r2SCAN run on Ni3N in P6322, (11-20) surface, 6.8 Å film finished: DOS near E_F (about ±0.2 eV) = 0.678 states/eV per atom
HSE12s run on TaMo in P4/nmm finished: DOS near E_F (about ±0.2 eV) = 0.628 states/eV per atom
r2SCAN run on Ca2CuF8 (100) in C2/m, film thickness 8.9 Å finished: average nearest-neighbor distance = 1.964 Å, slab thickness d between the centres of the outermost atoms = 6.861 Å, shortest nearest-neighbor distance = 1.742 Å
HSE12s run on PtCu2 in I41/amd, (001) surface, 22.3 Å film finished: calculated VBM–CBM gap = 0.00 eV
LDA run on CrB-type ScSi (100), film thickness 4.0 Å finished: DOS near E_F (about ±0.2 eV) = 0.741 states/eV per atom
r2SCAN run on In3Ga2As2Sb3 in C2 finished: density ρ = 5.559 g/cc, average nearest-neighbor distance = 2.580 Å, lattice parameter a = 13.86 Å, b-axis length = 6.217 Å, c-axis lattice parameter = 9.767 Å, β (conventional cell) = 134.8 degrees
SCAN+rVV10 run on SiSe2 in P-4m2, sheet, 1 layer finished: m_h* (harmonic average over directions) = 0.523 m_0
r2SCAN run on Hf3PTe3 in P21/m, neutral Te interstitial, 28-atom cell, from the pure elements finished: energy of formation = 3.52 eV